DFT results

Formula  Symmetry  Method  Result
MgZrPt6  P4/mmm  r2SCAN meta-GGA  field gradient Vzz (Mg) 0.13 ×10²¹ V/m²; field gradient's asymmetry (Mg) 0.00; quadrupole coupling size (Mg) 0.612 MHz; highest NQR line (Mg) 0.183 MHz; field gradient Vzz (Zr) -0.58 ×10²¹ V/m²; field gradient's asymmetry (Zr) 0.00
FeNiIr4Ga2  P4/mmm  r2SCAN meta-GGA  field gradient Vzz (Fe) 0.19 ×10²¹ V/m²; field gradient's asymmetry (Fe) 0.00; field gradient Vzz (Ni) -3.92 ×10²¹ V/m²; field gradient's asymmetry (Ni) 0.00; quadrupole coupling size (Ni) 15.3 MHz; highest NQR line (Ni) 7.67 MHz